Calculated properties

[r²SCAN] Hf2Zr3N4 in P-3m1, (10-12) surface: surface energy γ = 1.9 J/m2
[r²SCAN] Hf4NbN5 in R3m, (01-12) surface: surface energy γ = 2.0 J/m2
[r²SCAN] MgHf2Pt2 in P4/mbm, (310) surface: surface energy γ = 1.8 J/m2
[r2SCAN+rVV10] monoclinic As2Se2S in C2/m, (401)-oriented surface: surface energy γ = 0.2 J/m2
[r²SCAN] rhombohedral SmLiS2 in R-3m, (0001)-oriented surface: surface energy γ = 0.3 J/m2
[r²SCAN] tetragonal InZn2Sc2 in P4/mbm, (110)-oriented surface: surface energy γ = 1.4 J/m2
[r2SCAN+rVV10] orthorhombic ZrY2N in Immm, (103)-oriented surface: surface energy γ = 1.4 J/m2
[r²SCAN] tetragonal Ga2Y4O in I4/mmm, (001)-oriented surface: surface energy γ = 0.9 J/m2
[r2SCAN+rVV10] Ca3SbBr3 in Pm-3m, (310) surface: surface energy γ = 0.6 J/m2
[r2SCAN+rVV10] orthorhombic PtLaSr in Pnma, (001)-oriented surface: surface energy γ = 0.7 J/m2
[r²SCAN] monoclinic IrMn3Sc2 in C2/m, (201)-oriented surface: surface energy γ = 1.9 J/m2
[r²SCAN] orthorhombic Al2Mn3B2 in Cmmm, (041)-oriented surface: surface energy γ = 1.9 J/m2